Computed values

Mo₄Cu₃Ni₃ (P3m1) | MACE-MPA-0 (machine-learned potential) | lowest optical-branch frequency at the BZ center (negative for an imaginary mode) -46.75 cm^-1
HfTiNbSn (P4mm) | HSE06 | lowest optical-branch frequency at the BZ center (negative for an imaginary mode) 123.7 cm^-1
Ag₂ZnGeSe₂Te₂ (C2) | PET-OMat-S (machine-learned potential) | lowest optical-branch frequency at the BZ center (negative for an imaginary mode) 32.00 cm^-1
MnWB (P4/mbm) | HSE06 (remark: doubtful) | lowest optical-branch frequency at the BZ center (negative for an imaginary mode) 115.8 cm^-1
SrAu3Ni2 (P6/mmm) | PBEsol | lowest optical-branch frequency at the BZ center (negative for an imaginary mode) 58.24 cm^-1
YRh₂B₂C (I4/mmm), external pressure of 10 GPa | r²SCAN | lowest optical-branch frequency at the BZ center (negative for an imaginary mode) 114.5 cm^-1
CdMg₃S₃Te (R3m) | N12 | lowest optical-branch frequency at the BZ center (negative for an imaginary mode) 56.97 cm^-1
CrFe₅Ga₂ (I4/mmm) | PET-OMat-S (machine-learned potential) | lowest optical-branch frequency at the BZ center (negative for an imaginary mode) 160.1 cm^-1
LiAu4Sn (F-43m) | PET-OMat-S (machine-learned potential) | lowest optical-branch frequency at the BZ center (negative for an imaginary mode) -42.56 cm^-1
CoCuAl₂ (P4/mmm), in the RuCuAl₂ lattice | BEEF-vdW | lowest optical-branch frequency at the BZ center (negative for an imaginary mode) 132.2 cm^-1
Mo₇Co (Im-3m) | PBEsol | lowest optical-branch frequency at the BZ center (negative for an imaginary mode) 113.6 cm^-1
Ti6CoPd (Pm-3) | LDA | lowest optical-branch frequency at the BZ center (negative for an imaginary mode) 117.9 cm^-1
ZrTaNb₆ (Amm2) | MACE-MPA-0 (machine-learned potential) | lowest optical-branch frequency at the BZ center (negative for an imaginary mode) 94.86 cm^-1
Sr2PtZn (R3m) | PBEsol | lowest optical-branch frequency at the BZ center (negative for an imaginary mode) 76.39 cm^-1
ScTa₃O₉ (Pnma) | PBEsol | lowest optical-branch frequency at the BZ center (negative for an imaginary mode) 41.11 cm^-1 | average electronic part of the relative permittivity 5.901 | long-wavelength index of refraction (isotropic average) 2.429
C₃H₅AuClN (P2₁/m) | MACE-MPA-0+D3(BJ) (machine-learned potential) | lowest optical-branch frequency at the BZ center (negative for an imaginary mode) 30.86 cm^-1
RhPtAl₂ (P4/mmm) | PET-OMat-S (machine-learned potential) | lowest optical-branch frequency at the BZ center (negative for an imaginary mode) 84.24 cm^-1
MgZnLa2Ge2 (Immm) | HSE06 | lowest optical-branch frequency at the BZ center (negative for an imaginary mode) 72.31 cm^-1
ReCoIn (I4mm) | MACE-MPA-0 (machine-learned potential) | lowest optical-branch frequency at the BZ center (negative for an imaginary mode) 82.05 cm^-1
Mn2FePt9 (P-3m1) | PET-OMat-S (machine-learned potential) | lowest optical-branch frequency at the BZ center (negative for an imaginary mode) 65.25 cm^-1
CaLiP (P6₃/mmc) | LDA | lowest optical-branch frequency at the BZ center (negative for an imaginary mode) 83.03 cm^-1
UCo₅Si₃ (P4/mmm) | PBEsol | lowest optical-branch frequency at the BZ center (negative for an imaginary mode) 102.7 cm^-1
Ti₂Ag₅ (R-3m) | EAM (force field) | lowest optical-branch frequency at the BZ center (negative for an imaginary mode) 31.90 cm^-1
ScHfNi₄Al₂ (P-6m2) | HSE06 | lowest optical-branch frequency at the BZ center (negative for an imaginary mode) 112.0 cm^-1
Nb₂TaSiGe₅ (C2) | PBEsol | lowest optical-branch frequency at the BZ center (negative for an imaginary mode) 93.76 cm^-1
RbMgIrCl₆ (P312) | r²SCAN | lowest optical-branch frequency at the BZ center (negative for an imaginary mode) 57.27 cm^-1 | photon energy at which the absorption coefficient reaches 10 μm⁻¹ 4.382 eV | reflectance at 589 nm 9.565 % | optical constant n at 589 nm 1.895 | k (589 nm) 0.000 | optical constant n at 193 nm 1.807
La₂FeIr₄Ga₃ (P-4m2) | r²SCAN (remark: not the ground state) | lowest optical-branch frequency at the BZ center (negative for an imaginary mode) 46.72 cm^-1
SrAg2SiO3Se (P1) | MACE-MPA-0+D3(BJ) (machine-learned potential) | lowest optical-branch frequency at the BZ center (negative for an imaginary mode) 49.63 cm^-1
Pt₂Cu₄Al (R3m) | PET-OMat-S (machine-learned potential) | lowest optical-branch frequency at the BZ center (negative for an imaginary mode) 32.17 cm^-1
WPt₇ (Fm-3m) | PBEsol | lowest optical-branch frequency at the BZ center (negative for an imaginary mode) 38.63 cm^-1
BaSc2Te4O12 (P-1) | MACE-MPA-0 (machine-learned potential) | lowest optical-branch frequency at the BZ center (negative for an imaginary mode) 18.76 cm^-1
C3H6N2S (P21/c), at 1 GPa | PET-OMAD-S+D3(BJ) (machine-learned potential) (remark: doubtful: the cells may differ in a second way, such as a distortion that only some of them made, so their differences needn't come from the stated change) | lowest optical-branch frequency at the BZ center (negative for an imaginary mode) -38.90 cm^-1